First-principles data

DFT-r2SCAN run on (112) TiWFe4Al2 surface (space group P4/mmm, No. 123), nonmagnetic calculation finished: E_vac − EF = 4.70 eV
DFT-r2SCAN run on (10-10) InHf4N3 surface (space group P6_3/mmc, No. 194) finished: E_vac − EF = 3.26 eV
r2SCAN+rVV10 run on AgCd2AlSe4 (space group I-42m, No. 121) finished: crystal density = 5.33 g cm⁻³, energy relative to competing phases = -1 meV/atom, energy of cohesion = 3.26 eV/atom
DFT-r2SCAN run on BaSn3 (space group P6_3/mmc, No. 194) finished: net spin moment = 0.00 Bohr magnetons per atom
DFT-r2SCAN run on Pd3Hg7 (space group P21/m), (001) surface, slab: large finished: H adsorption energy (r2SCAN) = 0.12 eV
DFT-PBEsol run on Ba3CrO5 (space group P4/mmm, No. 123) finished: crystal density = 6.43 g cm⁻³, energy relative to competing phases = 33 meV/atom, DOS at EF = 0.36 per eV per atom
DFT-r2SCAN run on Li12Ge2S5 (space group R-3m, No. 166) finished: formation energy per atom = -1.24 eV/atom
r2SCAN for the defects, against the other code's G0W0 band edges run on zinc-blende CdTe (space group F-43m, No. 216) finished: Fermi-level limit for hole doping measured upward from the one-shot GW valence band top = 0.31 eV, n-type doping limit below the G0W0 CBM = -0.76 eV
DFT-r2SCAN run on KNa3B16P20 (space group P-4m2, No. 115) finished: bulk modulus = 88 GPa
r2SCAN+U run on Cs3Mo2O8 (space group C2/m, No. 12) finished: crystal density = 4.30 g cm⁻³, energy relative to competing phases = 72 meV/atom
DFT-r2SCAN run on hexagonal Y3Ge5 (space group P-62c, No. 190) finished: crystal density = 6.09 g cm⁻³, energy of cohesion = 4.74 eV/atom, DOS at EF = 0.222 per eV per atom
r2SCAN+rVV10 run on K13Sc24S40 (space group R-3m, No. 166) finished: equilibrium crystal shape (ECS) elongation = 1, Wulff shape flatness = 1.23, Wulff-shape surface energy Σγ_hkl A_hkl/ΣA_hkl = 0.58 J/m², E_f of a 5 nm nanoparticle = -1.971 eV/atom, sphericity of the Wulff shape = 0.85
DFT-r2SCAN run on Cs2SrF4 (space group Pbam, No. 55) finished: net spin moment = 0.00 Bohr magnetons per atom
r2SCAN+U run on AgCo7Au8O16 (space group P-3m1, No. 164) finished: formation energy per atom = -0.74 eV/atom
r2SCAN+rVV10 run on ZrTe2 (space group P6_3mc, No. 186) finished: interlayer sliding barrier = 1.35 meV Å⁻², barrier height for layer gliding (at the higher-barrier gap where there are two) = 3.76 meV Å⁻²
DFT-r2SCAN run on Y23ScFeSi7 (space group P1, No. 1) finished: crystal density = 4.38 g cm⁻³, energy relative to competing phases = 48 meV/atom, energy of cohesion = 4.67 eV/atom, DOS at EF = 0.36 per eV per atom
DFT-r2SCAN run on TiTaB2 (space group Cmcm, No. 63) finished: shear modulus G = 219 GPa, E = 513 GPa
DFT-HSE06 run on MgVO2 (space group R-3m, No. 166) finished: formation energy per atom = -2.65 eV/atom
DFT-r2SCAN run on Mg4CdS5 (space group I-4m2, No. 119) finished: crystal density = 2.65 g cm⁻³, energy relative to competing phases = 27 meV/atom, energy of cohesion = 3.75 eV/atom
r2SCAN+U run on Li3NiFeSc3O8 (space group P2, No. 3) finished: bulk modulus = 145 GPa
DFT-r2SCAN run on LaY2In3O9 (space group P63cm) finished: formation energy per atom = -2.83 eV/atom
r2SCANh run on Ag8AsP7N16 (space group P-4, No. 81) finished: volume per atom = 11.2 Å³/atom
RPBE run on (10-13) Mn2CoAs3 surface (space group P6_3/mmc, No. 194), slab: large finished: DFT (RPBE) adsorption energy for H* = -0.20 eV, DFT (RPBE) adsorption energy for S* = -0.79 eV, hydrogen adsorption energy minus sulfur adsorption energy calculated with the RPBE functional = 0.59 eV
DFT-r2SCAN run on Ni2NbSn (space group Fm-3m), (221) surface, no spin finished: E_vac − EF = 4.60 eV
DFT-r2SCAN run on In14Ge6TeS28 (space group P-1, No. 2) finished: shear modulus G = 19 GPa, E = 47 GPa
r2SCAN+rVV10 run on Sc33As8S32 (space group C2/m) finished: net spin moment = 0.00 Bohr magnetons per atom
band alignment (HSE06, as a correction to r2SCAN+rVV10) run on (010) Cd3Te2Se surface (space group Cc, No. 9) finished: HSE06 limiting barrier height for carriers from InP = -0.26 eV, HSE06 hole injection barrier from InP at the lowest-energy surface = 0.30 eV, E_CBM − E_CBM(InP) for the most stable facet in HSE06 = -0.26 eV
optB88-vdW run on Cu2ReCl6 (space group R-3, No. 148) finished: net spin moment = 0.00 Bohr magnetons per atom
DFT-r2SCAN run on Cs6RhPd23Te12 (space group Cm) finished: bulk modulus = 39 GPa
RPBE against the same mixture relaxed again run on Ra3Sn2Te6 (space group R-3c, No. 167), compare: mixture finished: RPBE formation energy with respect to the mixture of competing phases = 35 meV/atom
DFT-PBEsol run on CuAg17Zn12Al6 (space group Pm, No. 6) finished: net spin moment = 0.00 Bohr magnetons per atom
DFT-r2SCAN run on WMn4Sn4 (space group C2/m) finished: shear modulus G = 34 GPa, E = 88 GPa